r²SCAN + T-matrix and Boltzmann transport predicts that a hydrogen atom occupying a selenium lattice site in cubic ZnSe (defect charge +1, H in a relaxed off-site position, scattering by free carriers excluded, 1e20 defects per cm³, at 300 K within the RTA) (remark: this method missed its lab check on dopants that give free carriers; the defect's scattering is probably a little low) has a frequency below which phonons contribute 50% of κ<sub>L</sub> of 1.1 THz and a MFP below which phonons contribute 50% of the lattice thermal conductivity of 110 nm.